First-principles data

Cu2Si in P-62m, (10-10) surface, 15.9 Å film; DFT-PBEsol; work function Φ 4.79 eV